First-principles data

compound  symmetry  method  result
C10H10Cl2N6O  P-1  r2SCAN+rVV10  nearest neighbours (C–Cl) 1.73 Å
CaMnTi₈P₁₂O₄₈  No. 148  r2SCAN+U  nearest neighbours (P–O) 1.51 Å; nearest neighbours (Ti–O) 1.86 Å; nearest neighbours (Mn–O) 2.24 Å; nearest neighbours (Ca–O) 2.43 Å
eta-carbide Ni₆W₆C  -  DFT-r2SCAN  nearest neighbours (W–C) 2.17 Å; nearest neighbours (Ni–Ni) 2.35 Å
Ta₃SbP₆O₂₄  No. 146  DFT-r2SCAN  nearest neighbours (P–O) 1.49 Å; nearest neighbours (Ta–O) 1.94 Å; nearest neighbours (Sb–O) 2.20 Å
Ru₂Gd₅  No. 15  DFT-r2SCAN  nearest neighbours (Gd–Ru) 2.72 Å
TiPb₂F₈  No. 12  DFT-r2SCAN  nearest neighbours (Ti–F) 1.84 Å; nearest neighbours (Pb–F) 2.36 Å
AlSBr  No. 12  r2SCAN+rVV10  nearest neighbours (Al–Br) 2.25 Å; nearest neighbours (Al–S) 2.29 Å
C₁₄H₁₀ClN₃S  No. 2  r2SCAN+rVV10  nearest neighbours (H–N) 1.04 Å; nearest neighbours (C–H) 1.08 Å; nearest neighbours (C–N) 1.31 Å; nearest neighbours (C–C) 1.39 Å; nearest neighbours (C–S) 1.68 Å; nearest neighbours (C–Cl) 1.73 Å
MoSrF₆  No. 2  r2SCAN+U  nearest neighbours (Mo–F) 1.94 Å; nearest neighbours (Sr–F) 2.65 Å
PuBi₂Cs₂S₆  No. 12  r2SCAN+rVV10  nearest neighbours (Pu–S) 2.70 Å; nearest neighbours (Bi–S) 2.82 Å; nearest neighbours (Cs–S) 3.47 Å
MnSnF4  C2  r2SCAN+U+rVV10  nearest neighbours (Mn–F) 2.06 Å; nearest neighbours (Sn–F) 2.09 Å
TiIn₂ZnO₆  No. 146  DFT-r2SCAN  nearest neighbours (Ti–O) 1.88 Å; nearest neighbours (Zn–O) 1.97 Å; nearest neighbours (In–O) 2.11 Å
AlCo₂Sc₈  No. 12  DFT-r2SCAN  nearest neighbours (Sc–Co) 2.50 Å; nearest neighbours (Sc–Al) 3.04 Å
Al₁₂PdCa₁₆  No. 8  DFT-r2SCAN  nearest neighbours (Pd–Al) 2.64 Å; nearest neighbours (Al–Al) 2.76 Å; nearest neighbours (Ca–Pd) 2.87 Å; nearest neighbours (Ca–Al) 3.13 Å; nearest neighbours (Ca–Ca) 3.20 Å
Sc₄PS₂  No. 63  DFT-r2SCAN  nearest neighbours (Sc–S) 2.48 Å; nearest neighbours (Sc–P) 2.61 Å
Zn₃Ag₈La₃  No. 12  DFT-r2SCAN  nearest neighbours (Ag–Zn) 2.61 Å; nearest neighbours (La–Ag) 3.17 Å
usovite-type V₂CoCaBa₂F₁₄  -  r2SCAN+U  nearest neighbours (V–F) 1.90 Å; nearest neighbours (Co–F) 1.99 Å; nearest neighbours (Ca–F) 2.23 Å; nearest neighbours (Ba–F) 2.66 Å
Ti6Ir7Ga16  Fm-3m  DFT-r2SCAN  nearest neighbours (Ir–Ga) 2.50 Å; nearest neighbours (Ti–Ga) 2.62 Å
Pt₂La  No. 63  DFT-r2SCAN  nearest neighbours (Pt–Pt) 2.79 Å; nearest neighbours (La–Pt) 2.91 Å
Y₃SiS₂  No. 71  DFT-r2SCAN  nearest neighbours (Y–Si) 2.81 Å; nearest neighbours (Y–S) 2.82 Å
SnMgLa  No. 194  DFT-r2SCAN  nearest neighbours (Mg–Sn) 2.84 Å; nearest neighbours (La–Mg) 3.31 Å; nearest neighbours (La–Sn) 3.40 Å
Sr₂P₄O₁₂·6H₂O  No. 2  DFT-r2SCAN  nearest neighbours (H–O) 0.97 Å; nearest neighbours (P–O) 1.48 Å; nearest neighbours (Sr–O) 2.51 Å
In2Sn5  R-3m  DFT-r2SCAN  nearest neighbours (Sn–Sn) 3.22 Å; nearest neighbours (In–Sn) 3.25 Å
C5H7BClNO2  Pc  r2SCAN+rVV10  nearest neighbours (H–O) 0.98 Å; nearest neighbours (H–N) 1.04 Å; nearest neighbours (C–H) 1.08 Å; nearest neighbours (B–O) 1.36 Å; nearest neighbours (C–C) 1.38 Å; nearest neighbours (H–Cl) 2.09 Å